{"formula": "KBa2IO6", "sg": "Fm-3m", "xc": "hybrid DFT (HSE06)", "HSE06 bulk modulus [GPa]": 80, "G_HSE06 [GPa]": 32, "Young's modulus calculated with HSE06 [GPa]": 84}
{"formula": "Rb2AuSb", "sg": "Cmcm", "xc": "hybrid DFT (HSE06)", "HSE06 bulk modulus [GPa]": 16, "G_HSE06 [GPa]": 6, "Young's modulus calculated with HSE06 [GPa]": 17}